{"formula": "orthorhombic CaPtHf2O6", "sg": "Cmmm", "xc": "r2SCAN+rVV10", "energy of formation [eV per atom]": -3.06}
{"formula": "Ta2Mo4C3N3", "sg": "Cm", "xc": "r²SCAN", "net moment [μB per atom]": 0.00}
{"formula": "rhombohedral TiOsSi6", "sg": "R-3", "xc": "r²SCAN", "volume [Å³ per atom]": 16.3}
{"formula": "orthorhombic Sc6Au5(121) surface", "sg": "Immm", "xc": "r²SCAN", "work function [eV]": 3.41}
{"formula": "RbPbTiTaS6", "sg": "P21/m", "xc": "Meep, on r2SCAN with the gap of HSE06", "wire-grid extinction ratio at 248 nm [dB]": 34.9, "wire-grid transmittance at 248 nm [%]": 44}
{"formula": "monoclinic Cs5ScWO4(BO3)2(101) surface", "sg": "P21", "xc": "r²SCAN", "surface energy [J/m²]": 0.21}
{"formula": "tetragonal TaV2O4F2", "sg": "P42/mnm", "xc": "r²SCAN", "volume [Å³ per atom]": 11.4}
{"formula": "orthorhombic ZnGa2GeN4", "sg": "Pmn21", "xc": "r²SCAN", "density [g/cm³]": 6.07, "energy above competing phases [meV/atom]": -1, "cohesive energy [eV/atom]": 4.24}
{"formula": "trigonal Mn2Cu4Ga9", "sg": "P-3m1", "xc": "r²SCAN", "ratio of the second-greatest to the greatest of the three principal plasma energies": 1, "share of sunlight that a flat surface absorbs [%]": 36, "transmittance of daylight through a film 10 nm thick [%]": 15, "plasmonic quality −ε1/ε2 at 633 nm": 0.03, "reflectance at 633 nm [%]": 60, "contrast of the reflectance between polarisations at 633 nm [points]": 4}
{"formula": "orthorhombic HgSn8", "sg": "Pmm2", "case": "temperature: 300", "xc": "r2SCAN+rVV10", "lattice thermal conductivity in its best direction at 300 K by the Boltzmann equation in r2SCAN [W/(m K)]": 2.38, "mean lattice thermal conductivity with one isotope of each element at 300 K by the Boltzmann equation in r2SCAN [W/(m K)]": 1.57, "share of the heat-carrying phonons' scattering that is by four-phonon collisions in r2SCAN with dispersion forces at 300 K [%]": 27, "free path beyond which half of the heat is carried at 300 K by the Boltzmann equation in r2SCAN [nm]": 12.4, "lattice thermal conductivity along a at 300 K by the Boltzmann equation in r2SCAN [W/(m K)]": 0.74, "lattice thermal conductivity along b at 300 K by the Boltzmann equation in r2SCAN [W/(m K)]": 2.38}
{"formula": "cubic LiBeSb", "sg": "F-43m", "xc": "HSE06", "calculated band gap [eV]": 1.53}
{"formula": "tetragonal CuScOSe", "sg": "P4/nmm", "xc": "r²SCAN", "net moment [μB per atom]": 0.00}
{"formula": "epsilon-CoSi(110) surface", "case": "spin polarisation off", "xc": "r²SCAN", "work function [eV]": 5.06, "measured": "CoSi (P213): work function = 4.87 eV (polycrystal)"}
{"formula": "cubic Fe8Co7Pd(211) surface", "sg": "Pm-3m", "xc": "r²SCAN", "surface energy [J/m²]": 2.67}
{"formula": "AlB2", "sg": "P6/mmm", "case": "spin-orbit: if heavy", "xc": "isotropic Eliashberg theory in r2SCAN", "superconducting temperature by isotropic Eliashberg theory in r2SCAN, with any correction for spin-orbit coupling [K]": 2.7}
{"formula": "cubic Ru3Sn4Sb3", "sg": "Im-3m", "xc": "r²SCAN", "calculated band gap [eV]": 0.00}
{"formula": "V2IrC", "sg": "R-3m", "xc": "r²SCAN", "shear modulus [GPa]": 143, "Young's modulus [GPa]": 368}
{"formula": "monoclinic BaIn2O4", "sg": "P21/c", "xc": "r2SCAN+rVV10 with independent particles and HSE06's gap, at 589 nm", "birefringence at 589 nm, if that lies below the direct gap": 0.016, "refractive index at 589 nm, if that lies below the direct gap": 2.07}
{"formula": "tetragonal NbV2Si", "sg": "P42/mmc", "xc": "linear response in r2SCAN", "electron-phonon coupling λ": 1.10}
{"formula": "rhombohedral Lu2O3", "sg": "R-3c", "case": "temperature: 300", "xc": "Boltzmann equation in r2SCAN", "mean lattice thermal conductivity in r2SCAN at 300 K [W/(m K)]": 15.7, "lattice thermal conductivity in its worst direction at 300 K by the Boltzmann equation in r2SCAN [W/(m K)]": 15.29, "ratio of the best direction's lattice thermal conductivity to the worst's at 300 K by the Boltzmann equation in r2SCAN": 1.04, "mean width of the phonons, as a share of their frequency, at 300 K by the Boltzmann equation in r2SCAN [%]": 1.71, "share of the lattice thermal conductivity that is tunnelling between modes at 300 K by the Boltzmann equation in r2SCAN [%]": 1.74, "measured": "Lu2O3 (bixbyite, Ia-3): thermal conductivity = 12.6 W/(m K)"}
{"formula": "In4S3", "sg": "C2/m", "xc": "r²SCAN", "energy of formation [eV per atom]": -0.56}
{"formula": "HfSnO4", "sg": "Cmmm", "xc": "Slack's formula on r2SCAN's elastic constants", "lattice thermal conductivity at 300 K by Slack's formula [W/(m K)]": 18.4}
{"formula": "tetragonal Li2PdH4", "sg": "I4/mmm", "xc": "PBEsol", "density [g/cm³]": 3.64, "energy above competing phases [meV/atom]": 30, "states at Fermi level [per eV per atom]": 0.09}
{"formula": "tetragonal Ta2W3Si10", "sg": "I4/mmm", "xc": "r²SCAN", "bulk modulus [GPa]": 217}
{"formula": "monoclinic CaCu2SnO4", "sg": "C2/m", "case": "temperature: 300", "xc": "Boltzmann equation in PET-MAD, on a structure that the potential relaxed and DFT didn't", "mean lattice thermal conductivity at 300 K by the Boltzmann equation in a learned potential [W/(m K)]": 14.02, "mean lattice thermal conductivity with one isotope of each element at 300 K by the Boltzmann equation in a learned potential [W/(m K)]": 14.35, "mean width of the phonons, as a share of their frequency, at 300 K by the Boltzmann equation in a learned potential [%]": 1.60, "share of the lattice thermal conductivity that is tunnelling between modes at 300 K by the Boltzmann equation in a learned potential [%]": 1.00, "share of the heat-carrying phonons' scattering that is by four-phonon collisions at 300 K by the Boltzmann equation in a learned potential [%]": 14.0, "free path beyond which half of the heat is carried at 300 K by the Boltzmann equation in a learned potential [nm]": 93.0}
{"formula": "Ti3AlN", "sg": "Cmcm", "case": "(130) surface", "xc": "r²SCAN", "surface energy [J/m²]": 2.08}
{"formula": "tetragonal LiBa4IrW2O12", "sg": "P4/mmm", "xc": "r2SCAN+U", "electronic permittivity": 5.55, "lowest optical vibration [cm⁻¹]": 82, "highest vibration at Γ, with the longitudinal shift [cm⁻¹]": 807, "largest principal refractive index": 2.37, "largest principal Born charge of W [e]": 10.14}
{"formula": "Ge7Se", "sg": "Cmcm", "case": "(010) surface", "xc": "r²SCAN", "surface energy [J/m²]": 0.07}
{"formula": "rhombohedral Bi9Sb4As3(02-21) surface", "sg": "R-3m", "xc": "r2SCAN+rVV10", "surface energy [J/m²]": 0.36}
{"formula": "triclinic MgCd7Te16", "sg": "P-1", "xc": "AMSET without the carriers' screening of phonons (r2SCAN's bands fitted to HSE06's, with spin-orbit coupling)", "share of polar phonons in the pure crystal's scattering of electrons at 900 K [%]": 94, "ratio of the best axis's peak power factor with electrons at 900 K by AMSET to the worst axis's at that doping": 1.1, "peak power factor with electrons at 900 K by AMSET along the best axis [μW/(cm K²)]": 12.9, "conductivity with 10¹⁹ electrons per cm³ at 900 K by AMSET [S/cm]": 16, "mobility with 10¹⁹ electrons per cm³ at 900 K by AMSET [cm²/(V s)]": 10}
{"formula": "trigonal WMo2O6", "sg": "P321", "xc": "r2SCAN+U", "largest atomic moment [μB]": 1.79, "magnetisation [T]": 0.66, "lead of parallel spins over the best other order [meV per magnetic atom]": 5}
{"formula": "orthorhombic Sb3AsS6", "sg": "Pmc21", "xc": "r2SCAN+rVV10", "shear modulus [GPa]": 17, "Young's modulus [GPa]": 41}